First-principles data

amorphous InGaZnO4 of low density (4.75 g/cm³), H atom (neighbours Ga at 1.56 Å (which has 3 O), Ga at 2.00 Å (4 O); nearest O at 2.25 and 2.50 Å) at interstitial H (charge -1; as H on metal; nearest metals Ga at 1.6 Å, Ga at 2.0 Å, Ga at 2.8 Å, Zn at 3.3 Å and In at 3.4 Å)
functional: r2SCAN
remark: such values missed their lab check, which had only other elements; a learned potential made the glass; usually not the lowest form at this charge
quadrupole coupling C_Q of ²H: 0.092 MHz
field-gradient asymmetry η: 0.03